Task: estimate the mBEEF result for Pt2Co3Si4 [P3m1].
Answer: energy of formation -0.23 eV/atom

Q: What does DFT-LDA give for HfNbSe2Te2 [Cm, no. 8] (remark: doubtful: it includes the strain energy of another functional's geometry)?
A: The energy of formation is -0.83 eV/atom.

Task: estimate the vdW-DF3-opt2 result for Pd3SeS3Te2 [P3m1, no. 156] (remark: doubtful: it includes the strain energy of another functional's geometry).
Answer: energy of formation -0.30 eV/atom

Task: estimate the DFT-LDA result for Hg4ZnSe5 [R-3m, no. 166] (remark: doubtful: it includes the strain energy of another functional's geometry).
Answer: energy of formation -0.21 eV/atom